Computed values

crystal; space group; case; theory; remark; transverse Lorentz-force magnetoresistance Δρ/ρ (mean over three axes, B × MFP = 100 T nm) [%]; transverse Lorentz-force magnetoresistance Δρ/ρ (mean over three axes, B × MFP = 1000 T nm) [%]; orbital LMR at B × MFP = 100 T nm (mean of three axes) [%]; orbital LMR at B × MFP = 1000 T nm (mean of three axes) [%]
Ir3Ge7; Im-3m, No. 229; DFT-r2SCAN optimised crystal structure; HSE06 + Boltzmann transport with a constant mean free path; "not checked against measurements; its Fermi surface is small, so slight doping could change this greatly"; 5.6; 310; 0.71; 2.1
ZrOsGe; P-62m, No. 189; DFT-r2SCAN optimised crystal structure; LAK + Boltzmann transport with a constant mean free path; not checked against measurements; 1.5; 45; 0.56; 11
HfMoGe; Pnma, No. 62; at the r2SCAN equilibrium geometry, lattice constants ordered b < a < c; HSE06 + Boltzmann transport with a constant mean free path; not checked against measurements; 2.7; 75; 1.1; 21
ZrAu3; Pmmn, No. 59; r2SCAN-optimized geometry with lattice parameters a < c < b; PBEsol + Boltzmann transport with a constant mean free path; not checked against measurements; 1.9; 41; 1.0; 17
CaNiGa2; Cmcm, No. 63; r2SCAN-optimized geometry with lattice parameters a < c < b; r2SCAN + spin-orbit coupling + Boltzmann transport with a constant mean free path; not checked against measurements; 2.5; 60; 0.46; 10
Lu2Pt; Pnma; r2SCAN structure, axes b < a < c; PBEsol + Boltzmann transport with a constant mean free path; not checked against measurements; 2.7; 61; 1.3; 23
LaAuSb; P63/mmc; r2SCAN structure; HSE06 + Boltzmann transport with a constant mean free path; "not checked against measurements; without dispersion, so weakly bound layers or chains may lie too far apart; its Fermi surface is small, so slight doping could change this greatly; this method found a gap on its coarse mesh, which may be false"; 15; 370; 4.5; 25
Rh3Te4; C2/m, No. 12; relaxed using the r2SCAN functional, b the shortest axis and a the longest; r2SCAN + Boltzmann transport with a constant mean free path; not checked against measurements; 1.7; 44; 1.1; 28